First-principles data

LAK run on ordered HfSe₀.₂₅S₁.₇₅ in P3m1, No. 156 finished: hole mass (harmonic mean over directions) = 0.673 m_e
PBE+rVV10L run on ordered Sn₀.₀₆₂₅Ge₀.₀₆₂₅Si₀.₈₇₅ in Cm, No. 8 (remark: doubtful: the gap is so narrow that the bands may be inverted) finished: hole mass (harmonic mean over directions) = 0.221 m_e
DFT-LDA run on InGaSSe in R3m, No. 160 finished: hole mass (harmonic mean over directions) = 0.242 m_e
PBE+D3(BJ) run on Ga2SeS in P3m1, sheet, 1 layer finished: hole mass (harmonic mean over directions) = 2.812 m_e
DFT-LDA run on ordered GeS₀.₅Se₀.₅ in P2₁/m, No. 11, nanosheet, 2 layers (remark: doubtful) finished: hole mass (harmonic mean over directions) = 0.309 m_e
DFT (PBE) run on barium strontium hafnium oxide (BaSrHf₂O₆) in Cmmm, No. 65 (remark: doubtful) finished: hole mass (harmonic mean over directions) = 1.305 m_e
PBE+D3(BJ) run on WMoSe₃Te in P2/m, No. 10 finished: hole mass (harmonic mean over directions) = 1.093 m_e
DFT (PBE) run on Cu₂Ag₂SO in Cmm2, No. 35 finished: hole mass (harmonic mean over directions) = 0.383 m_e, highest zone-centre vibration of the computed cell = 579.8 cm⁻¹
rev-vdW-DF2 run on CsRbSnBr₂Cl₄ in I4̄m2, No. 119 (remark: doubtful) finished: hole mass (harmonic mean over directions) = 1.534 m_e
DFT (PBEsol) run on InGa5Al2P6Sb2 in Fmm2 finished: hole mass (harmonic mean over directions) = 0.182 m_e, energy of mixing from Ga3AlP3Sb and In3AlP3Sb in the Pmm2 structure = 1.591 meV/atom
rev-vdW-DF2 run on WS2 in P63/mmc, sheet, 2 layers finished: hole mass (harmonic mean over directions) = 0.932 m_e
PBE+D3(BJ) run on InSbSeTe₂ in R3m, No. 160, nanosheet, 1 layer (remark: doubtful: the gap is so narrow that the bands may be inverted) finished: hole mass (harmonic mean over directions) = 0.335 m_e
r2SCAN+D3(BJ) run on Sn₂GeS₂Se₄ in Cm, No. 8, nanosheet, 2 layers finished: hole mass (harmonic mean over directions) = 0.360 m_e
optB88-vdW run on Cs₂TiBrI₄Cl in Cm, No. 8 finished: hole mass (harmonic mean over directions) = 0.655 m_e, energy of mixing from Cs2TiBrI5 and Cs2TiBrCl5 in the I4mm structure = 11.06 meV/atom
DFT-LDA run on tin oxide (SnO) in Pmn2₁, No. 31, nanosheet, 1 layer finished: hole mass (harmonic mean over directions) = 0.960 m_e
DFT (PBE) run on MgCd4STe4 in Cm finished: hole mass (harmonic mean over directions) = 0.219 m_e
BLYP run on calcium strontium zirconium oxide (CaSrZr₂O₆) in Amm2, No. 38 (remark: doubtful) finished: hole mass (harmonic mean over directions) = 1.712 m_e
r2SCAN+D3(BJ) run on SiSSe in P3m1, No. 156, nanosheet, 3 layers finished: hole mass (harmonic mean over directions) = 0.402 m_e
r2SCAN+D3(BJ) run on Bi2S2ICl in Pmn21 finished: hole mass (harmonic mean over directions) = 0.959 m_e, energy of mixing from BiSCl and BiSI in the Pnma structure = 9.476 meV/atom
DFT (PBEsol) run on rhombohedral LaAlO3 in R-3c (remark: doubtful) finished: hole mass (harmonic mean over directions) = 1.612 m_e
DFT (PBE) run on cadmium aluminum hafnium oxide (CdAl₂HfO₆) in P3̄m1, No. 164 (remark: doubtful) finished: hole mass (harmonic mean over directions) = 2.151 m_e
DFT-LDA run on HfPbSi4N8 in R3m (remark: doubtful: the gap is so narrow that the bands may be inverted) finished: hole mass (harmonic mean over directions) = 1.727 m_e
DFT (PBEsol) run on NaLiAl₂Si₄O₁₂ in C2, No. 5 (remark: doubtful) finished: hole mass (harmonic mean over directions) = 3.247 m_e
r2SCAN+rVV10 run on ordered SnS₀.₅Se₀.₅ in Amm2, No. 38 finished: hole mass (harmonic mean over directions) = 0.106 m_e